Computed values

optPBE-vdW predicts that a Zn$_\text{i}$ (q = 0) center in Hg$_{2}$S$_{3}$Se$_{2}$Zn$_{3}$ [R3m] (40-atom cell) (remark: doubtful) has a total magnetic moment per cell of 0.125 μB and a largest atomic spin magnetic moment of 0.022 μB.
PBEsol gives a Bi$_\text{Mg}$ center in F$_{2}$Mg [Pbcn] (1 in 8) a total magnetic moment per cell of 1 μB and a largest atomic spin magnetic moment of 0.311 μB.
vdW-DF-cx predicts that a Nb$_\text{Zr}$ center in Br$_{2}$Se$_{2}$Zr [C2/m] (1 in 10) has a total magnetic moment per cell of 1 μB and a largest atomic spin magnetic moment of 0.640 μB.
PBEsol gives a v$_\text{Cd}$ (q = 0) center (site 1 of 2) in CdO [Pmmn] (24-atom cell) a total magnetic moment per cell of 2 μB and a largest atomic spin magnetic moment of 0.388 μB.
HSE12 gives a Hf$_\text{Nb}$ center in Ba$_{2}$FeNbO$_{6}$ [P4/mmm] (1 in 4) (remark: not the ground state; doubtful) a total magnetic moment per cell of 19 μB.
PBEsol predicts that Au substituting for Ge (site 2 of 3) in CaGeO3 wollastonite [P-1] (1 in 6) has a total magnetic moment per cell of 1 μB and a largest atomic spin magnetic moment of 0.370 μB.
rVV10 gives a neutral Li interstitial in Se [P212121] (32-atom cell) a total magnetic moment per cell of 0.926 μB and a largest atomic spin magnetic moment of 0.157 μB.
vdW-DF-cx gives a Pb$_\text{Al}$ center in rhombohedral perovskite AlLaO$_{3}$ (12.5% Pb) a total magnetic moment per cell of 1 μB and a largest atomic spin magnetic moment of 0.273 μB.
r²SCAN+D3(BJ)-ATM predicts that a Nb$_\text{Mg}$ center in trirutile-type Bi$_{2}$MgO$_{6}$ (1 in 4) (remark: doubtful) has a total magnetic moment per cell of 0.000 μB and a largest atomic spin magnetic moment of 0.000 μB.
r²SCAN+D4 gives Te substituting for At in a sheet of At (1 in 32) a total magnetic moment per cell of 1 μB and a largest atomic spin magnetic moment of 0.376 μB.
DD-r²SCANH predicts that a neutral Cd vacancy (site 4 of 6) in Cd6Zn2SSe7 [P3m1] (48-atom cell) (remark: doubtful) has a total magnetic moment per cell of 0.000 μB.
MGGAC predicts that a Sb$_\text{Cd}$ center (next to 4 Se) in Cd$_{3}$Se$_{2}$Te [P31m] (1 in 18) has a total magnetic moment per cell of 0.995 μB and a largest atomic spin magnetic moment of 0.348 μB.
PBEsol predicts that Se substituting for I in Ac3O4I [P4/mmm] (1 in 4) has a total magnetic moment per cell of 0.995 μB and a largest atomic spin magnetic moment of 0.364 μB.
EV93 predicts that a Sn$_\text{Ni}$ center in ilmenite NiO$_{3}$Ti [R$\bar{3}$] (25% Sn) (remark: not the ground state) has a total magnetic moment per cell of 5.997 μB and a largest atomic spin magnetic moment of 1.584 μB.
PBEsol predicts that a v$_\text{Na}$ (q = 0) center (site 2 of 2) in BiBr$_{6}$KNa$_{2}$ [R3] (30-atom cell) has a total magnetic moment per cell of 1 μB and a largest atomic spin magnetic moment of 0.088 μB.
r²SCAN+rVV10 gives Fe substituting for Nb in La2NbO5 [I4/m] (1 in 4) a total magnetic moment per cell of 3 μB and a largest atomic spin magnetic moment of 2.453 μB.
TM gives vanadium substituting for Zn (site 2 of 2) in Cd$_{2}$Te$_{3}$Zn [P1] (1 in 4) a total magnetic moment per cell of 3.001 μB and a largest atomic spin magnetic moment of 2.511 μB.
r²SCAN+D3(BJ) predicts that a Te$_\text{I}$ center in ISSb [C2/m] (1 in 12) has a total magnetic moment per cell of 1 μB and a largest atomic spin magnetic moment of 0.497 μB.
LDA gives Cl substituting for O (site 3 of 5) in Pb2ScTaO6 [Pmm2] (8.33% Cl) (remark: doubtful) a total magnetic moment per cell of 0.000 μB and a largest atomic spin magnetic moment of 0.000 μB.
r²SCAN+rVV10 gives a v$_\text{In}$ (q = 0) center (site 3 of 5) in Al$_{3}$In$_{5}$P$_{8}$ [Cm] (32-atom cell) (remark: doubtful: the moment doesn't fit the electron count, so bands are partly filled on this k-mesh) a total magnetic moment per cell of 1.222 μB and a largest atomic spin magnetic moment of 0.435 μB.
r²SCAN predicts that a Ni$_\text{In}$ center in wolframite-type InO$_{4}$V [P2/c] (1 in 4) has a total magnetic moment per cell of 3 μB and a largest atomic spin magnetic moment of 1.903 μB.
AM05 predicts that a v$_\text{Ru}$ (q = 0) center in FeO$_{6}$RuSr$_{2}$ [C2/m] (40-atom cell) (remark: doubtful: the moment doesn't fit the electron count, so bands are partly filled on this k-mesh) has a total magnetic moment per cell of 18.91 μB and a largest atomic spin magnetic moment of 2.835 μB.
r²SCAN predicts that a neutral Ti vacancy (site 1 of 2) in Cr2Ti2NbN5 [I4mm] (50-atom cell) (remark: not the ground state; doubtful) has a total magnetic moment per cell of 27.04 μB.
PBEsol gives an In$_\text{Sr}$ center in Al$_{4}$O$_{7}$Sr [C2/c] (1 in 4) a total magnetic moment per cell of 0.999 μB and a largest atomic spin magnetic moment of 0.285 μB.
PBEsol predicts that a Sb$_\text{Cd}$ center (site 3 of 3) in Cd$_{6}$MgTe$_{7}$ [Cm] (1 in 12) (remark: doubtful: it relaxed to a cell whose proportions differ from the given one's by over 8%) has a total magnetic moment per cell of 1 μB and a largest atomic spin magnetic moment of 0.359 μB.
PBEsol predicts that Cu substituting for Pd in K2PdF3Cl [Amm2] (1 in 4) has a total magnetic moment per cell of 1 μB and a largest atomic spin magnetic moment of 0.624 μB.
WC predicts that a Bi$_\text{Mo}$ center (site 1 of 2) in β-MgMoO$_{4}$ (1 in 4) has a total magnetic moment per cell of 1 μB and a largest atomic spin magnetic moment of 0.349 μB.
PBEsol predicts that a W$_\text{Cr}$ center in CrHf$_{2}$N$_{4}$Ti [I$\bar{4}$m2] (1 in 4) (remark: doubtful) has a total magnetic moment per cell of 7.686 μB.
PBEsol gives a v$_\text{As}$ (q = 0) center (next to 1 B) in As$_{5}$B$_{2}$Ga$_{3}$ [Imm2] (50-atom cell) (remark: doubtful: it relaxed to a cell whose proportions differ from the given one's by over 8%) a total magnetic moment per cell of 0.143 μB and a largest atomic spin magnetic moment of 0.025 μB.
PBEsol+SOC gives an Al$_\text{Fe}$ center in FeO$_{4}$P [C222$_{1}$] (1 in 4) (remark: not the ground state) a total magnetic moment per cell of 14.99 μB, a largest atomic spin magnetic moment of 3.956 μB and a largest absolute orbital contribution to an atom's magnetic moment of 0.015 μB.
r²SCAN predicts that vanadium substituting for Ge in α-quartz GeO$_{2}$ (1 in 9) has a total magnetic moment per cell of 1 μB and a largest atomic spin magnetic moment of 0.791 μB.
r²SCAN+D3(BJ) predicts that a Li$_\text{Au}$ center in AlAu$_{2}$Zr$_{3}$ [Fd$\bar{3}$m] (1 in 8) (remark: doubtful: the moment doesn't fit the electron count, so bands are partly filled on this k-mesh) has a total magnetic moment per cell of 0.963 μB and a largest atomic spin magnetic moment of 0.193 μB.